First-principles data

We ran PBEsol on Ag$_2$SrSi$_2$ (No. 139) (+2% equibiaxial strain in (001)) and found that its lattice strain Δd/d$_0$ of the (001) planes is -1.742 %.
We ran MACE-MPA-0 (machine-learned potential) on Sr2HfTaO6 (P4/mmm) and found that its bulk modulus K is 164 GPa.